Simulation summary

melt-quenched amorphous 78.8ZnO·21.2In2O3 by r2SCAN with HSE06's shift (remark: a learned potential made the glass) → refractive index at 633 nm 2.170
amorphous Si44H35N21 at 2.354 g/cm³ by r2SCAN with HSE06's shift (remark: a learned potential made the glass; this method failed a lab check: refractive index) → refractive index at 633 nm 2.619
melt-quenched amorphous 23.5In2O3·44.4SnO2·32.1ZnO by r2SCAN with HSE06's shift (remark: a learned potential made the glass) → refractive index at 633 nm 2.113
melt-quenched amorphous 49ZnO-22GeO2-17HfO2-12SnO2 (mol%) by r2SCAN with HSE06's shift (remark: a learned potential made the glass) → refractive index at 633 nm 1.990